Simulation summary

r2SCAN+rVV10 run on Sn2Ge2SSe3 [R3m, rhombohedral], +1.5% [11-20] uniaxial strain (remark: doubtful: the k-points may have missed a band edge, or a crossing of bands) finished: computed band gap = 0.16 eV
HSE06 run on CoNiAu2Sn8 [I4/mmm] finished: density of states within about 0.4 eV of the Fermi level = 0.407 states/eV per atom, highest zone-centre vibration of the computed cell = 168.3 cm⁻¹, energy of mixing from CoAuSn4 and NiAuSn4 in the P4/mmm structure = 0.804 meV/atom